Calculated properties

PBEsol predicts that TiMo₇N₁₂ (Cm) has a volume of 10.8 Å³/atom. G₀W₀@r2SCAN gives Zn₂InAl₃Se₈ (C2) (start: r²SCAN) a least direct gap by G0W0 from r2SCAN of 3.20 eV and an excess of the least direct gap over the band gap by G0W0 from r2SCAN of 0.00 eV.